DFT results

Calculations on a (110) film of SrCa2Al (about 8 Å thick (on the ordered crystal's own axes)) with rMS-RPBEl yield a DOS near E$_{F}$ (about ±0.2 eV) of 0.833 states/eV per atom.

Calculations on a neutral N vacancy (site 2 of 7) in YSc5InN7 in R3m (42-atom cell, from the pure elements) with DFT (r2SCAN) yield a ΔE$_{f}$ of 4.07 eV.

Calculations on a film, in (001) orientation, of Fe$_{4}$Zn$_{3}$ (t$_{film}$ ≈ 10 Å, surface ∥ parent {100}_cubic, outermost Zn → Hg) with DFT (r2SCAN) yield a DOS near E$_{F}$ (about ±0.2 eV) of 0.636 states/eV per atom, a spin polarisation near the Fermi level of -48.53 % and a largest local spin magnetic moment μ$_{spin}$ of 2.923 μ_B.

Calculations on nickel substituting for zinc in Zn$_{2}$SiO$_{4}$ (zinc orthosilicate) in #122 (1 out of 8) with hybrid DFT (HSE06) (remark: doubtful: it includes the strain energy of another functional's geometry) yield an energy of substitution of 0.74 eV.

Calculations on ZrTiSe$_{2}$Te$_{2}$ in #6 with vdW-DF2 yield a DOS near E$_{F}$ (about ±0.4 eV) of 0.423 states/eV per atom.

With DFT (PBEsol), we obtain for a neutral Ge vacancy (next to 3 Hf and 6 Ti) in HfTiGe in P31m (27-atom cell, from the pure elements) a ΔE$_{f}$ of 3.69 eV.

With TM, we obtain for an ultrathin sheet of TlGeF$_{2}$Br in #11 (2 layers thick) (remark: doubtful: the cell may not be fully relaxed) an EA of 3.24 eV.

Calculations on Cs$_{4}$H$_{3}$Br in #47 with hybrid DFT (HSE06) yield a calculated maximum gap around the Fermi energy of 3.475 eV and a calculated E$_{LUMO}$ − E$_{HOMO}$ of 3.475 eV.

Calculations on the (101) surface of Y5RhPd4 in P4/mmm (13.5 Å film) with hybrid DFT (HSE06) yield a calculated E$_{gap}$ of 0.00 eV.

With DFT (r2SCAN), we obtain for a (11$\bar{2}$0)-oriented Ga$_{3}$Al$_{2}$P$_{4}$Sb surface in #160 (3.9 Å thin film) an EA of 3.62 eV.

Calculations on bromine substituting for oxygen (site 3 of 4) in SrBi$_{2}$O$_{4}$ in #12 (1 out of 16) with r2SCAN+D3(BJ)-ATM yield an energy of substitution of 2.48 eV.

With DFT (r2SCAN), we obtain for the (100) surface of Mg4CuZn in I422 (6.5 Å film) a mean nearest-neighbour (NN) spacing of 2.652 angstrom, a slab thickness between the outermost nuclei of 5.182 angstrom and a minimum nearest-neighbour distance of 2.583 angstrom.